Computed values

r2SCAN gives interstitial F at the metastable form of the coincidence interface of tetragonal MoSi2(110) with O-terminated α-quartz SiO2(0001) (1 solute per 1.59 nm², 9:7 surface unit cell match, twist angle 19°, SiO2 strain 4.4% and 4%) (remark: not checked against measurements; an idealized interface, with no sites tried inside the SiO2; the partner has distorted; the clean interface may be only metastable; the host has moments that may be an artifact; the conductor would break within itself first; the fracture surfaces are metastable; the bare oxygen-rich face may have a lower form) a free-surface segregation energy from an interstitial site in bulk MoSi2 (negative if bound) (solute on the MoSi2 fracture surface) of -6.77 eV.

r2SCAN gives F in an interstitial site at the coincidence boundary between MoSi2(110) (tetragonal) and SiC(111) (3C polytype, Si-terminated) (1 solute per 0.71 nm², 4:9 surface unit cell match, twist angle 0.1°, SiC strain -2% and -2.3%) (remark: not checked against measurements; an idealized interface, with no sites tried inside the SiC) a free-surface segregation energy from an interstitial site in bulk MoSi2 (negative if bound) (solute on the MoSi2 fracture surface) of -6.31 eV.

r2SCAN gives interstitial C at the coincidence interface of tetragonal MoSi2(110) with TiN(001) (1 solute per 1.06 nm², 6:12 surface unit cell match, twist angle 1.7°, TiN strain 2.7% and -3.8%) (remark: not checked against measurements; an idealized interface, with no sites tried inside the TiN) a free-surface segregation energy from an interstitial site in bulk MoSi2 (negative if bound) (solute on the MoSi2 fracture surface) of -4.33 eV.